Computed values

compound & symmetry & system & method & remark & result \\
\hline
Li₄Sr₃Si₂N₆ & #12 & neutral missing silicon atom (V_Si), 45-atom cell & PBEsol+D3 & doubtful: the moment doesn't fit the electron count, so bands are partly filled on this k-mesh & total magnetization of the cell 3.541 μB; largest on-site spin moment 0.784 μB \\
beta-V₂O₅ & #11 & vanadium-site nickel (Ni_V) (4-fold site), 1 in 8 & rVV10 & - & total magnetization of the cell 1 μB; largest on-site spin moment 0.477 μB \\
CdZn5SeTe5 & P3m1 & neutral Cu interstitial, 36-atom cell & SCAN+rVV10 & doubtful: the moment doesn't fit the electron count, so bands are partly filled on this k-mesh & total magnetization of the cell 0.750 μB; largest on-site spin moment 0.080 μB \\
spinel GeCu₂O₄ & - & oxygen-site chlorine (Cl_O), 1 in 16 & BEEF-vdW & doubtful: the moment doesn't fit the electron count, so bands are partly filled on this k-mesh & total magnetization of the cell 0.736 μB; largest on-site spin moment 0.543 μB \\
LiNbO3-type ZnTiO₃ & - & titanium-site tungsten (W_Ti), 1 in 8 & WC & - & total magnetization of the cell 2 μB; largest on-site spin moment 0.545 μB \\
β-GaSe & #194 & selenium-site rhodium (Rh_Se), 1 in 16 & rMS-RPBEl & doubtful: the moment doesn't fit the electron count, so bands are partly filled on this k-mesh & total magnetization of the cell 0.557 μB; largest on-site spin moment 0.041 μB \\
Ta₂CrSe₄Te₂ & #156 & selenium-site chlorine (Cl_Se) (site 4 of 4), 6.25% Cl & rVV10 & doubtful: the cells may be in different spin or electronic states, so their differences needn't come from the stated change & total magnetization of the cell 0.277 μB \\
Cr₄VTe₈ & #164 & chromium-site tin (Sn_Cr) (8-fold site), 1 in 8 & HSE06 hybrid DFT & - & total magnetization of the cell 24.43 μB; largest on-site spin moment 3.340 μB \\
tetragonal zircon BiVO₄ & - & vanadium-site tungsten (W_V), 25% W & PBEsol+U & - & total magnetization of the cell 1 μB; largest on-site spin moment 0.570 μB \\
Cd₃HgZn₄Te₈ & #160 & zinc-site gallium (Ga_Zn) (site 2 of 4), 1 in 12 & DFT (PBEsol) & doubtful: it relaxed to a cell whose proportions differ from the given one's by over 8% & total magnetization of the cell 0.368 μB; largest on-site spin moment 0.075 μB \\
CuMoO₄-III & - & copper-site zinc (Zn_Cu), 1 in 4 & r²SCAN+rVV10 & not the ground state & total magnetization of the cell 3 μB; largest on-site spin moment 0.690 μB \\
Ag3NO3Se & R3c & Sb substituting for Se, 1 in 4 & r²SCAN+rVV10 & - & total magnetization of the cell 0.999 μB; largest on-site spin moment 0.098 μB \\
Lu₂Te₃ & #70 & neutral missing lutetium atom (V_Lu) (site 2 of 2), 40-atom cell & r2SCAN meta-GGA & doubtful & total magnetization of the cell 0.258 μB; largest on-site spin moment 0.071 μB \\
YVO₄ & #141 & oxygen-site carbon (C_O), 1 in 24 & r2SCAN meta-GGA & - & total magnetization of the cell 2 μB; largest on-site spin moment 0.917 μB \\
β-TaNO & #14 & tantalum-site chromium (Cr_Ta), 1 in 8 & N12 & - & total magnetization of the cell 1 μB; largest on-site spin moment 1.133 μB \\
zinc blende GaN & #216 & gallium-site manganese (Mn_Ga), 1 in 16 & r2SCAN meta-GGA & - & total magnetization of the cell 4 μB; largest on-site spin moment 3.475 μB \\
YCuW₂O₈ & #13 & copper-site manganese (Mn_Cu), 1 in 4 & BEEF-vdW & - & total magnetization of the cell 4 μB; largest on-site spin moment 4.392 μB \\
Ca₂TeO₅ & #15 & neutral missing tellurium atom (V_Te), 32-atom cell & BEEF-vdW & - & total magnetization of the cell 2 μB; largest on-site spin moment 0.512 μB \\
Ba₃SiO₅ & #215 & silicon-site antimony (Sb_Si), 1 in 4 & r2SCAN meta-GGA & - & total magnetization of the cell 1 μB; largest on-site spin moment 0.144 μB \\
Y₃PO₃ & #2 & neutral missing phosphorus atom (V_P), 28-atom cell & DFT-LDA & doubtful & total magnetization of the cell 0.000 μB; largest on-site spin moment 0.000 μB \\
HfPt₂S₃Se₃ & #156 & selenium-site bismuth (Bi_Se) (site 2 of 3), 1 in 12 & DFT-LDA & doubtful & total magnetization of the cell 0.016 μB; largest on-site spin moment 0.003 μB \\
ilmenite-type LiNbO₃ & #148 & niobium-site ruthenium (Ru_Nb), 1 in 8 & AM05 & - & total magnetization of the cell 3 μB; largest on-site spin moment 1.834 μB \\
SrBi₂O₆ & #193 & neutral missing bismuth atom (V_Bi), 36-atom cell & r²SCAN+D3(BJ)-ATM & - & total magnetization of the cell 5 μB; largest on-site spin moment 0.792 μB \\
SeO₂ & #19 & selenium-site indium (In_Se), 1 in 8 & mTASK & - & total magnetization of the cell 1 μB; largest on-site spin moment 0.219 μB \\